Computed values

At the r2SCAN+U level, rhombohedral PbFeIn2O6 (R3, no. 146) shows an In 5s electron count per atom (filled states) of 0.6, a normalized first moment of the occupied In 5s projected density of states about EF of -6.04 eV, an In 5p electron count per atom (filled states) of 0.7, a normalized first moment of the occupied In 5p projected density of states about EF of -4.42 eV, an O 2p electron count per atom (filled states) of 5.0 and a normalized first moment of the occupied O 2p projected density of states about EF of -3.47 eV.
According to r2SCAN+rVV10, triclinic CaPO3F·2H2O (P-1, no. 2) has a F 2p electron count per atom (filled states) of 5.5 and a centroid of the occupied F 2p PDOS (E_VBM = 0) of -4.97 eV.
At the r2SCAN level, rhombohedral BaLaMg17 (R3m, no. 160) shows a Ba 5p electron count per atom (filled states) of 6.0, a normalized first moment of the occupied Ba 5p projected density of states about EF of -13.69 eV, a La 5d electron count per atom (filled states) of 3.1, a normalized first moment of the occupied La 5d projected density of states about EF of -1.11 eV, a La 4f electron count per atom (filled states) of 0.1 and a normalized first moment of the occupied La 4f projected density of states about EF of -0.73 eV.
According to r2SCAN+rVV10, triclinic C18H30O2 (P-1, no. 2) has a C 2p electron count per atom (filled states) of 2.9, a centroid of the occupied C 2p PDOS (E_VBM = 0) of -5.22 eV, a H 1s electron count per atom (filled states) of 0.7, a centroid of the occupied H 1s PDOS (E_VBM = 0) of -5.41 eV, an O 2p electron count per atom (filled states) of 4.2 and a centroid of the occupied O 2p PDOS (E_VBM = 0) of -5.04 eV.
According to r2SCAN, monoclinic Sc6CSe3 (P21/c, no. 14) has a Sc 3d electron count per atom (filled states) of 1.9, a normalized first moment of the occupied Sc 3d projected density of states about EF of -2.13 eV, a C 2p electron count per atom (filled states) of 3.5, a normalized first moment of the occupied C 2p projected density of states about EF of -2.77 eV, a Se 4p electron count per atom (filled states) of 4.7 and a normalized first moment of the occupied Se 4p projected density of states about EF of -5.07 eV.
According to r2SCAN+U, orthorhombic La12Ni6O25 (C222, no. 21) has a La 5d electron count per atom (filled states) of 1.2, a normalized first moment of the occupied La 5d projected density of states about EF of -3.24 eV, a La 4f electron count per atom (filled states) of 0.2, a normalized first moment of the occupied La 4f projected density of states about EF of -2.36 eV, a Ni 3d electron count per atom (filled states) of 8.1 and a normalized first moment of the occupied Ni 3d projected density of states about EF of -3.64 eV.
According to r2SCAN, hexagonal Sc2CoAs2 (P63/mmc, no. 194) has an As 4p electron count per atom (filled states) of 4.1 and a normalized first moment of the occupied As 4p projected density of states about EF of -3.57 eV.
At the r2SCAN level, triclinic Pd13Zn2 (P-1, no. 2) shows a Pd 4d electron count per atom (filled states) of 9.3, a normalized first moment of the occupied Pd 4d projected density of states about EF of -2.52 eV, a Zn 3d electron count per atom (filled states) of 10 and a normalized first moment of the occupied Zn 3d projected density of states about EF of -6.93 eV.
At the r2SCAN level, cubic Gd4RhIn (F-43m, no. 216) shows a Gd 5d electron count per atom (filled states) of 2.1, a normalized first moment of the occupied Gd 5d projected density of states about EF of -1.56 eV, a Gd 4f electron count per atom (filled states) of 7.0, a normalized first moment of the occupied Gd 4f projected density of states about EF of -5.41 eV, a Rh 4d electron count per atom (filled states) of 8.4 and a normalized first moment of the occupied Rh 4d projected density of states about EF of -2.64 eV.
At the r2SCAN level, hexagonal La6Ni4RuAl3Sn (P-6m2, no. 187) shows a Ru 4d electron count per atom (filled states) of 7.4, a normalized first moment of the occupied Ru 4d projected density of states about EF of -2.12 eV, an Al 3p electron count per atom (filled states) of 2.3, a normalized first moment of the occupied Al 3p projected density of states about EF of -2.57 eV, a Sn 5s electron count per atom (filled states) of 1.4 and a normalized first moment of the occupied Sn 5s projected density of states about EF of -6.94 eV.
According to r2SCAN, orthorhombic Eu2PdZn (Pmc21, no. 26) has a Eu 5d electron count per atom (filled states) of 1.6, a normalized first moment of the occupied Eu 5d projected density of states about EF of -1.96 eV, a Eu 4f electron count per atom (filled states) of 6.9, a normalized first moment of the occupied Eu 4f projected density of states about EF of -0.42 eV, a Pd 4d electron count per atom (filled states) of 9.4 and a normalized first moment of the occupied Pd 4d projected density of states about EF of -3.08 eV.
At the r2SCAN+rVV10 level, monoclinic Sn5Se4 (P21/c, no. 14) shows a Sn 5s electron count per atom (filled states) of 1.7, a centroid of the occupied Sn 5s PDOS (E_VBM = 0) of -6.59 eV, a Sn 5p electron count per atom (filled states) of 2.1, a Se 4p electron count per atom (filled states) of 4.5 and a centroid of the occupied Se 4p PDOS (E_VBM = 0) of -3.15 eV.
According to r2SCAN, BaSn2Ge2 (I4/mmm) has a Ge 4s electron count per atom (filled states) of 1.6, a normalized first moment of the occupied Ge 4s projected density of states about EF of -8.09 eV, a Ge 4p electron count per atom (filled states) of 2.8 and a normalized first moment of the occupied Ge 4p projected density of states about EF of -3.40 eV.
At the r2SCAN level, monoclinic LaAg3In2 (C2/m, no. 12) shows an In 5s electron count per atom (filled states) of 1.3, a normalized first moment of the occupied In 5s projected density of states about EF of -5.76 eV, an In 5p electron count per atom (filled states) of 2.4 and a normalized first moment of the occupied In 5p projected density of states about EF of -2.45 eV.
At the r2SCAN level, VMo7 (P4/mmm) shows a V 3d electron count per atom (filled states) of 3.8, a normalized first moment of the occupied V 3d projected density of states about EF of -1.92 eV, a Mo 4d electron count per atom (filled states) of 5.2 and a normalized first moment of the occupied Mo 4d projected density of states about EF of -2.81 eV.
At the r2SCAN level, orthorhombic Ba8CaMg2 (Immm, no. 71) shows a Ba 5p electron count per atom (filled states) of 6.0 and a normalized first moment of the occupied Ba 5p projected density of states about EF of -14.65 eV.
At the r2SCAN level, Zr5Sn3Te (P63/mcm) shows a Te 5s electron count per atom (filled states) of 1.6, a normalized first moment of the occupied Te 5s projected density of states about EF of -13.28 eV, a Te 5p electron count per atom (filled states) of 4.1 and a normalized first moment of the occupied Te 5p projected density of states about EF of -5.02 eV.
At the r2SCAN level, Mg3Pt2Zn (Pnma) shows a Pt 5d electron count per atom (filled states) of 9.5, a normalized first moment of the occupied Pt 5d projected density of states about EF of -3.34 eV, a Zn 3d electron count per atom (filled states) of 10 and a normalized first moment of the occupied Zn 3d projected density of states about EF of -7.45 eV.
According to r2SCAN+rVV10, monoclinic C5H3NOS (P21/c, no. 14) has a N 2p electron count per atom (filled states) of 3.6, a centroid of the occupied N 2p PDOS (E_VBM = 0) of -4.07 eV, a S 3p electron count per atom (filled states) of 3.7 and a centroid of the occupied S 3p PDOS (E_VBM = 0) of -3.83 eV.
At the r2SCAN level, LiCeOTe (P4/nmm) shows a Te 5s electron count per atom (filled states) of 1.7, a centroid of the occupied Te 5s PDOS (E_VBM = 0) of -11.42 eV, a Te 5p electron count per atom (filled states) of 5.0 and a centroid of the occupied Te 5p PDOS (E_VBM = 0) of -2.92 eV.
According to r2SCAN, rhombohedral Sc4RhIr2Ga (R-3m, no. 166) has a Sc 3d electron count per atom (filled states) of 1.8, a normalized first moment of the occupied Sc 3d projected density of states about EF of -2.69 eV, a Rh 4d electron count per atom (filled states) of 8.4, a normalized first moment of the occupied Rh 4d projected density of states about EF of -2.89 eV, an Ir 5d electron count per atom (filled states) of 8.1 and a normalized first moment of the occupied Ir 5d projected density of states about EF of -3.04 eV.
According to r2SCAN, SrPbBi2TiNb2O12 (I4mm) has a Bi 6p electron count per atom (filled states) of 1.3, a centroid of the occupied Bi 6p PDOS (E_VBM = 0) of -4.24 eV, a Ti 3d electron count per atom (filled states) of 2.0, a centroid of the occupied Ti 3d PDOS (E_VBM = 0) of -3.37 eV, a Nb 4d electron count per atom (filled states) of 2.5 and a centroid of the occupied Nb 4d PDOS (E_VBM = 0) of -4.29 eV.
According to r2SCAN, tetragonal Fe4CoAl (P4/mmm, no. 123) has a Fe 3d electron count per atom (filled states) of 6.8, a normalized first moment of the occupied Fe 3d projected density of states about EF of -2.73 eV, a Co 3d electron count per atom (filled states) of 7.7, a normalized first moment of the occupied Co 3d projected density of states about EF of -2.73 eV, an Al 3p electron count per atom (filled states) of 2.6 and a normalized first moment of the occupied Al 3p projected density of states about EF of -4.05 eV.
At the r2SCAN level, cubic Ti4Co7Ge6 (Im-3m, no. 229) shows a Ge 4p electron count per atom (filled states) of 3.1 and a normalized first moment of the occupied Ge 4p projected density of states about EF of -4.17 eV.